[HSE06 on r²SCAN geometries] low-density a-InGaZnO4 (ρ = 4.75 g/cm³), In atom (bonded to 5 O at 2.06 to 2.22 Å), defect-free, quenched sample 5 (remark: such values missed their lab check, which had only other elements; a learned potential made the glass): indium-115 quadrupolar coupling C_Q = -186 MHz